First-principles data

LaB2C4 [C2/c] was studied in PBEsol, where its proportion of the expansion from γ > 0 modes offset by γ < 0 modes at 300 K in PBEsol equals 0.0 %. Within PBEsol, aluminum monoxycarbide [Pna2_1] is found to have a proportion of the expansion from γ > 0 modes offset by γ < 0 modes at 300 K in PBEsol of 10 %.